formula & space group & system & functional & remark & result \\
\hline
Al₄SnO₇ & Pmn2₁ & - & r²SCAN & - & Fröhlich coupling constant α for electrons 2.34; polaron binding energy for electrons 154 meV; polaron mass for electrons 1.0 m₀; hole Fröhlich coupling constant 5.26; polaronic binding energy of a hole 365 meV; mean longitudinal optical phonon energy 64 meV \\
Ca(PF₆)F & P1̄ & holes & HSE06 + SOC & The holes are so heavy that they may hop rather than move in bands, which the calculation assumes & Seebeck coefficient at 900 K and a carrier concentration of 1e+18 cm⁻³ 880 uV/K; Seebeck coefficient at 900 K and a carrier concentration of 1e+19 cm⁻³ 681 uV/K; Seebeck coefficient at 900 K and a carrier concentration of 1e+20 cm⁻³ 483 uV/K; Seebeck coefficient at 900 K and a carrier concentration of 1e+21 cm⁻³ 283 uV/K \\
PtGeO4 & C2/m & - & r2SCAN+rVV10 & - & 1D u_rms(Pt) at 298 K 0.066 Å; 1D u_rms(Ge) at 298 K 0.073 Å; 1D u_rms(O) at 298 K 0.078 Å \\
Zn₂Ge₂As₃P & C2 & - & r²SCAN & - & specific heat at constant volume at 298 K 0.345 J g⁻¹ K⁻¹ \\
CsAlO2 & Fd-3m & holes & HSE06 + SOC & - & Seebeck coefficient at room temperature and a carrier concentration of 1e+18 cm⁻³ 752 uV/K; Seebeck coefficient at room temperature and a carrier concentration of 1e+19 cm⁻³ 553 uV/K; Seebeck coefficient at room temperature and a carrier concentration of 1e+20 cm⁻³ 355 uV/K; Seebeck coefficient at room temperature and a carrier concentration of 1e+21 cm⁻³ 158 uV/K \\
Sc4Sn2CN & P-3m1 & - & PBEsol + SOC & - & ħω_p,a 5.1 eV; plasma frequency ω_p along c 1.3 eV \\
Mg(NH₃)₂Br₂ & Pnma & - & r2SCAN+rVV10 & - & frequency of the highest phonon mode 3521 1/cm \\
NaLuCl₄ & Pbcn & - & r2SCAN and r2SCAN+rVV10 & - & high-frequency dielectric constant 2.77; vibrational part of the static dielectric constant 3.26; refr. index 1.66; linear birefringence 0.043; below-bandgap Fresnel reflectance 0.062; electronic polarizability α_e 13.8 Å³ per formula unit \\
BaSeS₃ & Pnma & 600 K & r2SCAN+rVV10 & - & ω at 50% κ_ph accumulation 34 1/cm; ω at 90% κ_ph accumulation 113 1/cm \\
Mg₂CdTeSe₂ & Cmc2₁ & - & r2SCAN+rVV10 and r2SCAN & - & ν of the strongest IR band 277 1/cm; intensity of the strongest IR band 316 km/mol; IR intensity summed over all modes 1427 km/mol; highest polar longitudinal optical phonon frequency 318 1/cm \\
orthorhombic SiP & Cmc2₁ & - & r2SCAN+rVV10 and r2SCAN & - & Fröhlich coupling constant α for electrons 0.126; polaron binding energy for electrons 6.6 meV; polaron mass for electrons 0.59 m₀; hole Fröhlich coupling constant 0.166; polaronic binding energy of a hole 8.8 meV; polaron mass for holes 0.96 m₀ \\
MgAl₂Si₂ & P3̄m1 & - & r²SCAN & - & energy below which phonons contribute half of the electrical resistivity at 77 K 13 meV \\
Cu₂CdSnSe₃S & Cm & - & r2SCAN + SOC & The undoped crystal's own electrons and holes change the coefficient by 10 μV/K or more up to 10¹⁹ per cm³ at 300 K, up to 10²⁰ at 600 K and up to 10²⁰ at 900 K, and the second set's often at heavier doping and lower temperature too. Those values, of which some even have their sign reversed, hang on the gap, and on giving electrons and holes the same relaxation time. r2SCAN usually makes a gap too narrow. HSE06 gives these bands a gap of 0.71 eV & undoped Seebeck coefficient along the third-best conducting direction at room temperature -110 uV/K; undoped Seebeck coefficient along the third-best conducting direction at 600 K -70 uV/K; undoped Seebeck coefficient along the third-best conducting direction at 900 K -53 uV/K \\
Ag₃TaSe₃S & R3m & - & r2SCAN and r2SCAN+rVV10 & signs depend on the cell's orientation & r22 (electronic contribution) -0.64 pm/V; r33 (electronic contribution) 0.65 pm/V; r13 (electronic contribution) -0.06 pm/V; r51 (electronic contribution) -0.06 pm/V \\
AgIn₃Sb₂Te₂ & P4̄m2 & 300 K & r2SCAN+rVV10 & - & third-order force as a percentage of the second-order force for classical thermal displacements 21; Γ_4ph as a percentage of Γ_total for heat-carrying phonons 28; Wigner coherence term as a percentage of total κ_L 3 \\
Cu₃ZnCr₈Se₁₆ & R3m & - & r²SCAN & - & avg. on-site spring constant k of Cu 84 N/m; avg. on-site spring constant k of Zn 98 N/m; avg. on-site spring constant k of Cr 150 N/m; avg. on-site spring constant k of Se 132 N/m \\
YSc₅N₆ & C2/m & 300 K & r²SCAN & - & median mean free path Λ of thermal energy carriers 66 nm; v_median of heat-carrying phonons 5.1 km s⁻¹; median τ_ph (heat carriers) 12 ps \\
RhIn₃ & P4₂/mnm & - & r²SCAN & - & frequency of the highest phonon mode 234 1/cm; ⟨ω_ph⟩ 116 1/cm; Debye temperature from the mean lattice vibrational frequency 222 K; largest frequency gap in the phonon band structure 0 1/cm; ZPVE 21.5 meV per atom; specific heat at constant volume at 298 K 0.216 J g⁻¹ K⁻¹ \\
Na₅TlF₈ & I4̄ & - & r²SCAN & - & formation enthalpy -2.69 eV atom⁻¹ \\
half-Heusler TiCoSb & F4̄3m & - & r²SCAN & - & conduction band edge slope dE_c/dT at room temperature with fixed lattice parameters -0.14 meV/K; fixed-lattice zero-point renormalisation of the conduction band edge -37 meV; conduction band edge shift at room temperature (fixed lattice) -62 meV \\
Hf2Pd2AlSb & I-42d & - & r²SCAN & - & high-frequency dielectric constant 18.0; vibrational part of the static dielectric constant 4.19; refr. index 4.24; linear birefringence 0.031; below-bandgap Fresnel reflectance 0.382; electronic polarizability α_e 24.7 Å³ per formula unit \\
Sr(OH)Cl·4H2O & P-1 & holes & r2SCAN + SOC & The holes are so heavy that they may hop rather than move in bands, which the calculation assumes & Seebeck coefficient at 900 K and a carrier concentration of 1e+18 cm⁻³ 869 uV/K; Seebeck coefficient at 900 K and a carrier concentration of 1e+19 cm⁻³ 670 uV/K; Seebeck coefficient at 900 K and a carrier concentration of 1e+20 cm⁻³ 472 uV/K; Seebeck coefficient at 900 K and a carrier concentration of 1e+21 cm⁻³ 275 uV/K \\
kyawthuite (BiSbO₄) & - & electrons & r2SCAN + SOC & - & Seebeck coefficient at 900 K and a carrier concentration of 1e+18 cm⁻³ -650 uV/K; Seebeck coefficient at 900 K and a carrier concentration of 1e+19 cm⁻³ -452 uV/K; Seebeck coefficient at 900 K and a carrier concentration of 1e+20 cm⁻³ -257 uV/K; Seebeck coefficient at 900 K and a carrier concentration of 1e+21 cm⁻³ -88 uV/K \\
Ho3GaS6 & Cmc21 & - & r²SCAN & - & frequency of the highest phonon mode 384 1/cm; frequency of the uppermost LO branch as q → 0 384 1/cm; ⟨ω_ph⟩ 198 1/cm; Debye temperature from the mean lattice vibrational frequency 379 K; largest frequency gap in the phonon band structure 9 1/cm; ZPVE 36.8 meV per atom \\